Computed values

Within DFT-PBE, Ni3Sn-type MoRh3 (remark: doubtful) is found to have a density of electronic states g(E) within roughly 0.2 eV on either side of the Fermi level of 0.848 states/eV per atom. Within rev-vdW-DF2, ordered Sn0.5Si0.5O2 (space group Cmmm, #65) (+1.5% equibiaxial strain in (001), other strain components zero) is found to have a theoretical minimum vertical band gap of 1.295 eV. Within DFT (LDA), ordered W0.5Mo0.5BiI (space group P-6m2, #187) is found to have a density of electronic states g(E) within roughly 0.2 eV on either side of the Fermi level of 1.146 states/eV per atom. Within DFT-r2SCAN, ScPb2TaO6 (space group Pmm2, #25) is found to have a volume of 13.8 Å³/atom.